{"compound": "RuO2", "space_group": "P42/mnm", "system": "interstitial P, under 1 bar each of PH3 and H2, if no compound forms", "method": "RPBE on rescaled r2SCAN geometries", "remark": "not checked against measurements; run without spin, though r2SCAN would give the crystal moments", "log10 of the solubility in P atoms per host atom (100 °C)": -3.8, "log10 of the solubility in P atoms per host atom (400 °C)": -2.1}